| Formula | Space group | Case | Functional | Remark | ε(+1/0) − E_VBM,bulk at the core [eV] | ε(0/-1) − E_VBM,bulk at the core [eV] |
|---|---|---|---|---|---|---|
| cubic SiC | F-43m, cubic | Li_i at the 30° C-core Shockley partial, Burgers vector 1/6⟨112⟩, line along ⟨110⟩, glide plane (111), core structure: glide set, with its core atoms paired along the line, one defect per 12.3 Å of line | r²SCAN | not checked against measurements | 1.07 | 1.14 |